DFT results

Within LDA, polar orthorhombic (Pca21) ZrO2 with Sr on 3.12% of the cation sites, compensating vacancies on 1.56% of the O sites and uncompensated vacancies on 3.12% of the O sites (stress-free, one quasi-random Zr31SrO61 cell, single domain, axis 1 the long one and 3 along the polarization as counted from fluorite) (remark: not checked against measurements) is found to have a piezoelectric coefficient e33 of -2.13 C/m², a piezoelectric coefficient e31 of -0.55 C/m², a piezoelectric coefficient e32 of -1.60 C/m², a piezoelectric coefficient e15 of -0.03 C/m² and a piezoelectric coefficient e24 of 0.74 C/m².